Relaxed structures from a DFT study of MeCp adsorbed on Al-terminated D023-ZrAl3(110)

They can include metastable forms and reference structures, such as a clean host or a free molecule. Learned potentials proposed many of the starting structures, and made any amorphous part.

A slab (Al66C6H7Zr18), relaxed in rev-vdW-DF2 with the first 48 atoms held:
97
Lattice="12.1265 0 0 -0.2084 12.1247 0 0 0 25" pbc="T T F"
Al 6.063 0 6
Al 0.993 1.01 6
Al 8.05 2.021 6
Al 2.979 3.031 6
Al 10.036 4.042 6
Al 4.966 5.052 6
Al -0.104 6.062 6
Al 6.952 7.073 6
Al 1.882 8.083 6
Al 8.938 9.094 6
Al 3.869 10.104 6
Al 10.925 11.114 6
Al 3.529 0.505 7.417
Zr 10.662 1.439 7.417
Zr 5.437 2.602 7.417
Al 0.444 3.537 7.417
Al 7.502 4.546 7.417
Zr 2.508 5.481 7.417
Zr 9.41 6.644 7.417
Al 4.416 7.579 7.417
Al 11.474 8.588 7.417
Zr 6.481 9.523 7.417
Zr 1.256 10.685 7.417
Al 8.389 11.62 7.417
Al 6.063 0 8.834
Al 0.993 1.01 8.834
Al 8.05 2.021 8.834
Al 2.979 3.031 8.834
Al 10.036 4.042 8.834
Al 4.966 5.052 8.834
Al -0.104 6.062 8.834
Al 6.952 7.073 8.834
Al 1.882 8.083 8.834
Al 8.938 9.094 8.834
Al 3.869 10.104 8.834
Al 10.925 11.114 8.834
Zr 3.451 0.581 10.25
Al 10.584 1.516 10.25
Al 5.515 2.525 10.25
Zr 0.522 3.46 10.25
Zr 7.423 4.623 10.25
Al 2.43 5.558 10.25
Al 9.488 6.567 10.25
Zr 4.495 7.502 10.25
Zr 11.396 8.665 10.25
Al 6.403 9.599 10.25
Al 1.334 10.608 10.25
Zr 8.467 11.543 10.25
Al 8.051 2.025 11.581
Al 10.037 4.042 11.586
Al 12.02 6.065 11.577
Al 1.88 8.086 11.578
Al 3.868 10.103 11.585
Al 5.851 12.123 11.58
Al 1.008 1.024 11.72
Al 2.967 3.019 11.72
Al 4.978 5.065 11.72
Al 6.94 7.058 11.72
Al 8.945 9.1 11.71
Al 10.918 11.108 11.71
Zr 10.66 1.449 13.042
Zr 5.449 2.591 13.043
Zr 2.495 5.494 13.046
Zr 9.413 6.637 13.049
Zr 6.471 9.525 13.041
Zr 1.264 10.682 13.048
Al 3.474 0.566 13.408
Al 0.505 3.481 13.402
Al 7.44 4.6 13.407
Al 4.474 7.519 13.403
Al 11.366 8.694 13.412
Al 8.514 11.498 13.475
Al 8.056 1.999 14.222
Al 10.034 4.038 14.23
Al 12.015 6.067 14.217
Al 1.878 8.091 14.217
Al 3.872 10.107 14.23
Al 5.877 12.119 14.222
Al 1.017 1.04 14.52
Al 2.971 3.024 14.531
Al 4.974 5.061 14.531
Al 6.924 7.048 14.52
Al 8.881 9.032 14.682
Al 10.99 11.167 14.684
H 0.284 8.75 16.721
H 11.111 7.523 16.82
C 9.014 9.38 16.908
C 10.428 9.563 16.947
C 10.678 10.97 16.892
H 9.468 0.597 16.994
C 8.4 10.689 17
H 7.328 10.875 17.003
C 9.398 11.642 16.995
H 8.531 8.44 17.184
C 11.445 8.504 17.191
H 11.638 11.407 17.177
H 11.624 8.406 18.276

A slab (Al66C6H7Zr18), relaxed in rev-vdW-DF2 with the first 48 atoms held:
97
Lattice="12.1265 0 0 -0.2084 12.1247 0 0 0 25" pbc="T T F"
Al 6.063 0 6
Al 0.993 1.01 6
Al 8.05 2.021 6
Al 2.979 3.031 6
Al 10.036 4.042 6
Al 4.966 5.052 6
Al -0.104 6.062 6
Al 6.952 7.073 6
Al 1.882 8.083 6
Al 8.938 9.094 6
Al 3.869 10.104 6
Al 10.925 11.114 6
Al 3.529 0.505 7.417
Zr 10.662 1.439 7.417
Zr 5.437 2.602 7.417
Al 0.444 3.537 7.417
Al 7.502 4.546 7.417
Zr 2.508 5.481 7.417
Zr 9.41 6.644 7.417
Al 4.416 7.579 7.417
Al 11.474 8.588 7.417
Zr 6.481 9.523 7.417
Zr 1.256 10.685 7.417
Al 8.389 11.62 7.417
Al 6.063 0 8.834
Al 0.993 1.01 8.834
Al 8.05 2.021 8.834
Al 2.979 3.031 8.834
Al 10.036 4.042 8.834
Al 4.966 5.052 8.834
Al -0.104 6.062 8.834
Al 6.952 7.073 8.834
Al 1.882 8.083 8.834
Al 8.938 9.094 8.834
Al 3.869 10.104 8.834
Al 10.925 11.114 8.834
Zr 3.451 0.581 10.25
Al 10.584 1.516 10.25
Al 5.515 2.525 10.25
Zr 0.522 3.46 10.25
Zr 7.423 4.623 10.25
Al 2.43 5.558 10.25
Al 9.488 6.567 10.25
Zr 4.495 7.502 10.25
Zr 11.396 8.665 10.25
Al 6.403 9.599 10.25
Al 1.334 10.608 10.25
Zr 8.467 11.543 10.25
Al 6.06 0 11.584
Al 8.05 2.024 11.584
Al 10.037 4.042 11.583
Al 12.021 6.065 11.586
Al 1.879 8.085 11.589
Al 3.869 10.103 11.586
Al 1.007 1.024 11.719
Al 2.966 3.019 11.721
Al 4.977 5.065 11.72
Al 6.937 7.058 11.723
Al 8.946 9.1 11.701
Al 10.916 11.105 11.708
Zr 10.66 1.449 13.042
Zr 5.45 2.591 13.047
Zr 9.414 6.634 13.043
Zr 6.474 9.528 13.044
Zr 1.265 10.682 13.048
Zr 2.496 5.495 13.051
Al 3.477 0.564 13.406
Al 0.504 3.483 13.409
Al 7.44 4.602 13.408
Al 4.475 7.52 13.41
Al 11.386 8.677 13.361
Al 8.504 11.513 13.442
Al 8.055 2.006 14.228
Al 10.034 4.041 14.225
Al 12.016 6.072 14.237
Al 1.875 8.091 14.24
Al 3.873 10.106 14.23
Al 5.875 12.121 14.229
Al 1.019 1.034 14.518
Al 2.971 3.022 14.531
Al 4.976 5.063 14.531
Al 6.936 7.054 14.528
Al 8.903 9.04 14.617
Al 10.986 11.151 14.652
H 10.662 1.527 16.596
C 9.709 9.405 16.683
C 10.632 10.554 16.741
H 10.046 8.372 16.794
H 11.689 10.417 16.989
H 7.525 9.295 17.149
C 8.434 9.892 17.075
C 9.867 11.674 17.219
C 8.529 11.271 17.341
C 10.606 0.912 17.514
H 7.7 11.923 17.614
H 11.622 0.868 17.934
H 9.955 1.44 18.224

A slab (Al66C6H7Zr18), relaxed in rev-vdW-DF2 with the first 48 atoms held:
97
Lattice="12.1265 0 0 -0.2084 12.1247 0 0 0 25" pbc="T T F"
Al 6.063 0 6
Al 0.993 1.01 6
Al 8.05 2.021 6
Al 2.979 3.031 6
Al 10.036 4.042 6
Al 4.966 5.052 6
Al -0.104 6.062 6
Al 6.952 7.073 6
Al 1.882 8.083 6
Al 8.938 9.094 6
Al 3.869 10.104 6
Al 10.925 11.114 6
Al 3.529 0.505 7.417
Zr 10.662 1.439 7.417
Zr 5.437 2.602 7.417
Al 0.444 3.537 7.417
Al 7.502 4.546 7.417
Zr 2.508 5.481 7.417
Zr 9.41 6.644 7.417
Al 4.416 7.579 7.417
Al 11.474 8.588 7.417
Zr 6.481 9.523 7.417
Zr 1.256 10.685 7.417
Al 8.389 11.62 7.417
Al 6.063 0 8.834
Al 0.993 1.01 8.834
Al 8.05 2.021 8.834
Al 2.979 3.031 8.834
Al 10.036 4.042 8.834
Al 4.966 5.052 8.834
Al -0.104 6.062 8.834
Al 6.952 7.073 8.834
Al 1.882 8.083 8.834
Al 8.938 9.094 8.834
Al 3.869 10.104 8.834
Al 10.925 11.114 8.834
Zr 3.451 0.581 10.25
Al 10.584 1.516 10.25
Al 5.515 2.525 10.25
Zr 0.522 3.46 10.25
Zr 7.423 4.623 10.25
Al 2.43 5.558 10.25
Al 9.488 6.567 10.25
Zr 4.495 7.502 10.25
Zr 11.396 8.665 10.25
Al 6.403 9.599 10.25
Al 1.334 10.608 10.25
Zr 8.467 11.543 10.25
Al 6.06 -0.001 11.583
Al 8.05 2.024 11.583
Al 10.037 4.042 11.586
Al 12.02 6.066 11.589
Al 1.88 8.084 11.586
Al 3.869 10.102 11.582
Al 1.008 1.026 11.722
Al 2.967 3.02 11.72
Al 4.977 5.066 11.721
Al 6.939 7.059 11.72
Al 8.948 9.103 11.71
Al 10.92 11.107 11.699
Zr 10.656 1.447 13.045
Zr 5.449 2.59 13.046
Zr 9.413 6.635 13.048
Zr 6.471 9.524 13.042
Zr 1.266 10.681 13.043
Zr 2.494 5.493 13.051
Al 3.474 0.565 13.406
Al 0.503 3.48 13.411
Al 7.441 4.598 13.407
Al 4.471 7.519 13.408
Al 11.382 8.675 13.362
Al 8.499 11.505 13.447
Al 8.053 2 14.229
Al 10.034 4.038 14.23
Al 12.014 6.071 14.241
Al 1.872 8.089 14.236
Al 3.869 10.106 14.224
Al 5.87 12.12 14.227
Al 1.015 1.026 14.525
Al 2.969 3.02 14.53
Al 4.974 5.061 14.531
Al 6.928 7.047 14.52
Al 10.98 11.152 14.616
Al 8.901 9.032 14.659
H 6.446 9.491 16.595
C 9.447 9.394 16.743
H 11.666 9.848 16.743
C 10.65 10.242 16.688
H 9.524 8.338 17.022
H 11.112 0.289 17.14
C 10.247 11.548 17.057
C 8.373 10.237 17.212
C 8.858 11.542 17.323
C 6.983 9.79 17.514
H 8.47 0.291 17.585
H 6.404 10.593 17.991
H 6.983 8.915 18.184

A slab (Al66C6H7Zr18), relaxed in rev-vdW-DF2 with the first 48 atoms held:
97
Lattice="12.1265 0 0 -0.2084 12.1247 0 0 0 25" pbc="T T F"
Al 6.063 0 6
Al 0.993 1.01 6
Al 8.05 2.021 6
Al 2.979 3.031 6
Al 10.036 4.042 6
Al 4.966 5.052 6
Al -0.104 6.062 6
Al 6.952 7.073 6
Al 1.882 8.083 6
Al 8.938 9.094 6
Al 3.869 10.104 6
Al 10.925 11.114 6
Al 3.529 0.505 7.417
Zr 10.662 1.439 7.417
Zr 5.437 2.602 7.417
Al 0.444 3.537 7.417
Al 7.502 4.546 7.417
Zr 2.508 5.481 7.417
Zr 9.41 6.644 7.417
Al 4.416 7.579 7.417
Al 11.474 8.588 7.417
Zr 6.481 9.523 7.417
Zr 1.256 10.685 7.417
Al 8.389 11.62 7.417
Al 6.063 0 8.834
Al 0.993 1.01 8.834
Al 8.05 2.021 8.834
Al 2.979 3.031 8.834
Al 10.036 4.042 8.834
Al 4.966 5.052 8.834
Al -0.104 6.062 8.834
Al 6.952 7.073 8.834
Al 1.882 8.083 8.834
Al 8.938 9.094 8.834
Al 3.869 10.104 8.834
Al 10.925 11.114 8.834
Zr 3.451 0.581 10.25
Al 10.584 1.516 10.25
Al 5.515 2.525 10.25
Zr 0.522 3.46 10.25
Zr 7.423 4.623 10.25
Al 2.43 5.558 10.25
Al 9.488 6.567 10.25
Zr 4.495 7.502 10.25
Zr 11.396 8.665 10.25
Al 6.403 9.599 10.25
Al 1.334 10.608 10.25
Zr 8.467 11.543 10.25
Al 6.06 0 11.584
Al 8.05 2.024 11.583
Al 10.038 4.041 11.582
Al -0.105 6.065 11.586
Al 1.879 8.086 11.589
Al 3.869 10.103 11.586
Al 1.007 1.024 11.72
Al 2.966 3.019 11.721
Al 4.977 5.065 11.72
Al 6.937 7.058 11.722
Al 8.946 9.098 11.699
Al 10.916 11.104 11.71
Zr 10.66 1.449 13.042
Zr 5.449 2.591 13.046
Zr 9.414 6.633 13.042
Zr 6.474 9.528 13.045
Zr 1.264 10.682 13.048
Zr 2.496 5.495 13.051
Al 3.476 0.564 13.407
Al 0.504 3.483 13.408
Al 7.44 4.6 13.406
Al 4.475 7.521 13.411
Al 11.386 8.678 13.362
Al 8.507 11.511 13.451
Al 8.055 2.005 14.227
Al 10.034 4.04 14.224
Al 12.016 6.072 14.235
Al 1.874 8.092 14.241
Al 3.872 10.106 14.23
Al 5.875 12.121 14.229
Al 1.018 1.035 14.52
Al 2.971 3.022 14.531
Al 4.977 5.062 14.53
Al 6.937 7.05 14.524
Al 8.902 9.035 14.617
Al 10.986 11.152 14.661
H 10.67 1.464 16.603
H 10.273 8.37 16.727
C 9.841 9.371 16.689
C 10.638 10.607 16.744
H 11.695 10.573 17.028
H 7.682 9.025 17.14
C 8.518 9.718 17.052
C 9.748 11.646 17.211
C 8.466 11.107 17.32
C 10.347 0.929 17.515
H 7.568 11.667 17.58
H 9.506 1.487 17.95
H 11.191 0.963 18.221

A slab (Al66C6H7Zr18), relaxed in rev-vdW-DF2 with the first 48 atoms held:
97
Lattice="12.1265 0 0 -0.2084 12.1247 0 0 0 25" pbc="T T F"
Al 6.063 0 6
Al 0.993 1.01 6
Al 8.05 2.021 6
Al 2.979 3.031 6
Al 10.036 4.042 6
Al 4.966 5.052 6
Al -0.104 6.062 6
Al 6.952 7.073 6
Al 1.882 8.083 6
Al 8.938 9.094 6
Al 3.869 10.104 6
Al 10.925 11.114 6
Al 3.529 0.505 7.417
Zr 10.662 1.439 7.417
Zr 5.437 2.602 7.417
Al 0.444 3.537 7.417
Al 7.502 4.546 7.417
Zr 2.508 5.481 7.417
Zr 9.41 6.644 7.417
Al 4.416 7.579 7.417
Al 11.474 8.588 7.417
Zr 6.481 9.523 7.417
Zr 1.256 10.685 7.417
Al 8.389 11.62 7.417
Al 6.063 0 8.834
Al 0.993 1.01 8.834
Al 8.05 2.021 8.834
Al 2.979 3.031 8.834
Al 10.036 4.042 8.834
Al 4.966 5.052 8.834
Al -0.104 6.062 8.834
Al 6.952 7.073 8.834
Al 1.882 8.083 8.834
Al 8.938 9.094 8.834
Al 3.869 10.104 8.834
Al 10.925 11.114 8.834
Zr 3.451 0.581 10.25
Al 10.584 1.516 10.25
Al 5.515 2.525 10.25
Zr 0.522 3.46 10.25
Zr 7.423 4.623 10.25
Al 2.43 5.558 10.25
Al 9.488 6.567 10.25
Zr 4.495 7.502 10.25
Zr 11.396 8.665 10.25
Al 6.403 9.599 10.25
Al 1.334 10.608 10.25
Zr 8.467 11.543 10.25
Al 6.06 -0.001 11.584
Al 8.049 2.024 11.583
Al 10.037 4.042 11.586
Al 12.02 6.066 11.589
Al 1.88 8.084 11.586
Al 3.868 10.102 11.583
Al 1.008 1.026 11.723
Al 2.967 3.02 11.72
Al 4.977 5.065 11.721
Al 6.939 7.059 11.719
Al 8.948 9.102 11.708
Al 10.919 11.107 11.701
Zr 10.656 1.447 13.044
Zr 5.448 2.59 13.047
Zr 9.413 6.635 13.048
Zr 6.471 9.525 13.042
Zr 1.265 10.681 13.043
Zr 2.494 5.493 13.051
Al 3.472 0.566 13.408
Al 0.503 3.48 13.41
Al 7.441 4.597 13.406
Al 4.472 7.52 13.409
Al 11.382 8.675 13.362
Al 8.498 11.507 13.44
Al 8.054 2.001 14.229
Al 10.033 4.038 14.23
Al 12.014 6.07 14.24
Al 1.872 8.089 14.237
Al 3.869 10.106 14.225
Al 5.869 12.12 14.228
Al 1.012 1.027 14.528
Al 2.968 3.02 14.531
Al 4.975 5.061 14.531
Al 6.929 7.047 14.518
Al 10.977 11.151 14.617
Al 8.901 9.032 14.653
H 6.386 9.531 16.595
C 9.484 9.402 16.743
C 10.62 10.342 16.684
H 11.657 10.021 16.797
H 9.638 8.348 16.994
H 10.904 0.404 17.146
C 10.113 11.61 17.075
C 8.353 10.151 17.219
C 8.735 11.494 17.34
C 6.998 9.599 17.513
H 8.279 0.19 17.611
H 7.057 8.585 17.937
H 6.459 10.245 18.221
